Simulation summary

HSE06 gives a gallium–vacancy defect pair (Ga_Zn–V_Zn) in wurtzite zinc oxide (charge +1, spin 1, about Cs symmetry, nucleus: O with 4 Zn at 1.96 to 1.98 Å, 3.02 Å from the atom with the most spin, mean of 2 alike) a PAW-sphere p spin population of the atom of 0.027 electrons.
r2SCAN+rVV10 predicts that the reaction Al(CH3)* + F* + CH4(g) → Al(CH3)2* + HF(g) at a top Al atom (originally bonded to 5 F) on a-AlF3 (periodic surface cell, 1.39 nm² in area) (remark: not checked against measurements; a state may be metastable; one site of one small amorphous model) has a reaction energy of the ligand's uptake of 3.05 eV.
PBEsol gives TiO2 in the rutile structure with Mg on 1 of the Ti sites and 1 O site left vacant in 8 formula units (most stable candidate in the search, (110) layer of P1 symmetry locked in plane to the MoO2 lattice) (remark: not checked against measurements; for one orientation of the dopants) a strain energy referenced to the fully relaxed, stress-free cell of 181.0 meV per formula unit, an average in-plane stress (tensile positive) of -6.3 GPa, an in-plane strain imposed via the basal lattice parameter (positive = tensile) of 5.12 % and an imposed in-plane lattice strain via the c-axis length (+ = tensile) of -6.73 %.
r2SCAN+rVV10 predicts that ZrO2 in the polar orthorhombic Pca2_1 structure with La replacing 3.12% and Y replacing 3.12% of the cations, charge-balanced by vacancies on 1.56% of the O sites (stress-free, single Zr30LaYO63 special quasirandom structure, collective polarization reversal through the nonpolar tetragonal intermediate) has a transition-state volume per cation of 34.47 Å^3 and a theoretical band gap (at the transition state) of 3.98 eV.
LDA gives FE-phase HfO2 (Pca21) with [Al] = 6.25% of cation sites, compensating [V_O] = 1.56% of O sites and the dopants filling consecutive cation c-planes one by one (Pbcm-mediated uniform switching, O displaced through the metal planes, Hf30Al2O63 supercell, no external stress) (remark: not checked against measurements) a ferroelectric switching energy barrier of 135.4 meV per formula unit, an energy difference between the reversed and initial states at fixed dopant positions of -0.1 meV per formula unit and a P_s along c (ΔP/2) of 69.0 μC/cm2.
transition-state theory on HSE06-D3(BJ)//r2SCAN+rVV10 predicts that the reaction MoCl5 → MoCl4* + Cl* on amorphous HfO2 with 6.7 OH per 100 Å² of surface (supercell area 1.19 nm², p_gas = 10 Pa) (remark: r2SCAN+rVV10 missed its lab check on sticking probabilities; includes a rearrangement of the surface; one patch of a glass that a learned potential made; other bonds change too) has a log₁₀ of the net reaction rate per surface site (s⁻¹) at 150 °C, side reactions ignored of 4.2, a log₁₀ of the net reaction rate per surface site (s⁻¹) at 250 °C, side reactions ignored of 4.1, a log₁₀ of the net reaction rate per surface site (s⁻¹) at 350 °C, side reactions ignored of 4.1 and a log₁₀ of the net reaction rate per surface site (s⁻¹) at 450 °C, side reactions ignored of 4.1.
r2SCAN-D4//PBE0-D3(BJ) gives gaseous IrI (remark: spin-orbit coupling is treated only roughly) an E(BS singlet) − E(triplet) of 35.0 kJ mol⁻¹.
harmonic transition-state theory on r2SCAN+rVV10//rev-vdW-DF2 gives loss of one Cl atom from adsorbed SiClI2 to the surface, forming SiI2* and Cl*, on Si-terminated MoSi2(112) in the tetragonal phase (remark: the same calculation in rev-vdW-DF2 missed its lab check on barriers; a pose with a barely broken bond is lower; the saddle is mainly another motion than the bond's breaking) a common logarithm of the rate constant of the back reaction in s⁻¹ per site, at 300 °C and unit coverages of 5.9.